Crystal & System & Theory & Remark & Core-electron binding energy shift ΔCEBE of Zn 2p from the Zn mean in the defect-free film [eV] \\
\hline
amorphous InGaZnO4 & Zn atom (neighbours O at 1.92, 1.98 and 2.14 Å; H at 1.64 Å; nearest metal Zn at 2.72 Å; 1.64 Å from the defect) at an O vacancy holding one H (charge -1; as H on metal; the missing O was bonded to 2 In, 1 Ga and 1 Zn; nearest metals In at 1.6 Å, In at 2.0 Å, Zn at 2.2 Å, Ga at 3.3 Å and Ga at 3.4 Å) & r²SCAN ΔSCF & not checked against measurements; a learned potential made the glass; metals trap two of the electrons, and in HSE06 such forms are almost never as stable as charge +1; without the cell's charged background, about 0.2 eV higher per unit of positive charge & 0.11 \\